Simulation summary

| Compound | Symmetry | System | Functional | Intragranular κ_lat along the a axis (grain size 100 nm) [W/(m K)] | Intragrain lattice thermal conductivity along b for a grain size of 100 nm [W/(m K)] | Intragranular κ_lat along the c axis (grain size 100 nm) [W/(m K)] |
|---|---|---|---|---|---|---|
| BaBOF3 | P21/c | at 300 K | r2SCAN meta-GGA | 1.3 | 0.96 | 3.2 |
| BaTiOF4 | Pbcm, #57 | at 300 K | r2SCAN meta-GGA | 0.84 | 1.4 | 2.4 |
| NbS2Cl2 | C2/m, #12 | at 600 K | r2SCAN+rVV10 | 2.7 | 4.1 | 0.73 |
| KErO2 | R-3m, #166 | at 300 K | r2SCAN meta-GGA | 9.1 | 9.1 | 2.6 |
| CuNiInF6 | P-31c, #163 | at 300 K | r2SCAN+U | 1.3 | 1.3 | 0.84 |
| AgCdInSe3 | Cm, #8 | at 300 K | r2SCAN+rVV10 | 0.55 | 0.92 | 0.53 |
| Gd3CuSnS7 | P63 | at 600 K | r2SCAN meta-GGA | 0.56 | 0.56 | 0.67 |
| Y3SbO7 | P-1, #2 | at 600 K | r2SCAN meta-GGA | 2.0 | 1.9 | 2.3 |
| Al2(HPO3)3 | P63/m, #176 | at 300 K | r2SCAN meta-GGA | 1.8 | 1.8 | 8.5 |
| orthorhombic LaFeO3 | Pnma | at 300 K | r2SCAN+U | 3.0 | 3.2 | 3.4 |
| TiGeO4 | I-4m2 | at 300 K | r2SCAN meta-GGA | 15 | 15 | 8.0 |
| CeEr3S6 | P21/m, #11 | at 600 K | r2SCAN meta-GGA | 1.1 | 1.8 | 1.3 |
| SrRuOsO6 | P312, #149 | at 600 K | r2SCAN meta-GGA | 2.7 | 2.7 | 1.2 |
| ScNbO4 | C2/m, #12 | at 600 K | r2SCAN meta-GGA | 3.0 | 5.6 | 2.9 |
| BaLa2MnSe5 | I4/mcm, #140 | at 300 K | r2SCAN+rVV10 | 0.85 | 0.85 | 0.71 |
| BaCuInSe3 | Cmcm, #63 | at 300 K | r2SCAN+rVV10 | 1.5 | 0.65 | 0.77 |
| double perovskite Sr2NdSbO6 | - | at 300 K | r2SCAN meta-GGA | 2.0 | 2.0 | 1.9 |
| FeGeMoO6 | P42nm, #102 | at 300 K | r2SCAN+U | 8.8 | 8.8 | 8.3 |
| CuGa3P2Se2 | P-4m2, #115 | at 300 K | r2SCAN meta-GGA | 5.9 | 5.9 | 2.3 |
| Ca3AsP | P21/c | at 300 K | r2SCAN+rVV10 | 1.8 | 1.5 | 2.0 |
| BiTeI | P3m1 | at 300 K | r2SCAN+rVV10 | 2.2 | 2.2 | 0.47 |
| La2Mn2O3Se2 | I4/mmm, #139 | at 300 K | r2SCAN meta-GGA | 2.9 | 2.9 | 0.67 |
| Sr2MgSbAs | Cmc21, #36 | at 300 K | r2SCAN+rVV10 | 2.7 | 1.2 | 1.9 |
| rhombohedral double perovskite La2NiMnO6 | - | at 300 K | r2SCAN+U | 2.2 | 2.2 | 2.6 |
| AgCrZrS4 | P2/m, #10 | at 300 K | r2SCAN meta-GGA | 1.0 | 2.2 | 0.43 |
| ZnBeSe2 | P3m1, #156 | at 300 K | r2SCAN meta-GGA | 12 | 12 | 7.0 |
| Zn2MnSbO6 | P1 | at 600 K | r2SCAN+U | 2.7 | 2.5 | 2.6 |
| MgCdSeS | R3m, #160 | at 300 K | r2SCAN+rVV10 | 6.5 | 6.5 | 3.0 |
| ErZnAsO | P4/nmm, #129 | at 300 K | r2SCAN meta-GGA | 5.3 | 5.3 | 1.3 |
| Ba4Sn3O10 | I4/mmm, #139 | at 300 K | r2SCAN meta-GGA | 4.8 | 4.8 | 1.9 |
| Cu2Sc2Ge4O13 | P21/m, #11 | at 300 K | r2SCAN meta-GGA | 2.1 | 2.2 | 3.2 |
| BaSm2NiO5 | Immm, #71 | at 300 K | r2SCAN+U | 3.2 | 2.2 | 1.6 |